With r2SCAN, we obtain for Pb2SrTe3 (P-3m1, trigonal) an electron effective mass m* of 0.20 m₀.

Calculations on 1T-PdSe2 (+1.2% uniaxial strain along [0001]) with PBEsol+DMFT yield a largest screened d-shell local moment in the paramagnetic phase of 0.043 μB, a maximum equal-time d-shell moment of 0.965 μB and an effective mass enhancement of 1.035.

Calculations on WHg3N4 (I-42m, tetragonal) with r2SCAN yield a volume per atom of 16.2 Å³ per atom.

When Bi2Se3 (R-3m) is measured, the hole mass is 0.25 m_e (1e+19 carriers per cm³, density-of-states, p-type, approximate). With PBEsol, we obtain for guanajuatite (Bi2Se3) (-0.75% biaxial strain in the (001) plane) (remark: doubtful) a hole effective mass (harmonic mean over directions) of 0.308 m₀.

Calculations on AlCoMnTa (F-43m, cubic) with HSE06 yield a calculated bandgap energy of 1.51 eV.

With BLYP, we obtain for InSc2YN (P4/mmm, tetragonal) an enthalpy of formation of -1.15 eV/atom.

With r2SCAN, we obtain for Fe2Ta2LaSr3O12 (P1, triclinic) (spins ferromagnetic) an enthalpy of formation of -3.00 eV/atom.

Calculations on KSbTe2 (R3m, rhombohedral) with PET-OMat-S (machine-learned potential) (remark: without LO-TO splitting) yield a highest phonon wavenumber at q = 0 (without LO–TO splitting) of 150 cm⁻¹.